Computed values

Crystal  Case  Theory  Remark  net spin magnetic moment in charge state +1 [μ_B]  Length of the shortest bond formed by the H atom, with O, charge state +1 [Å]  Intrinsic atomic orbital (IAO) partial charge of H in charge state +1 [e]
interstitial hydrogen close to the interface between Al2O3 and Al0.25Ga0.75N(0001)  in a-Al2O3, 1.2 Å from interface 1 with the Ga face (0001) of Al0.25Ga0.75N, relaxed with 1 O bond(s) at charge +1 and 1 Al bond(s) at charge -1  HSE  one site in one model  0.00  0.973  0.39